Simulation summary

Ru2 Sc3 Si1 (P4/mmm, No. 123), keeping the Sc3Ru2Ga lattice
functional: r²SCAN
ρ × λ parallel to the c axis: 28.23 10⁻¹⁶ Ω m²

Al1 Cu1 Mg1 (I4mm, No. 107), keeping the MgZnAl lattice
functional: r²SCAN
ρ × λ parallel to the c axis: 9.049 10⁻¹⁶ Ω m²

CaMgZn2Al (I-4m2)
functional: r²SCAN
ρ × λ parallel to the c axis: 10.90 10⁻¹⁶ Ω m²

Al1 Mg2 Y3 (P4/mmm, No. 123), keeping the Y3Ag2Al lattice
functional: GGA-PBEsol
ρ × λ parallel to the c axis: 15.18 10⁻¹⁶ Ω m²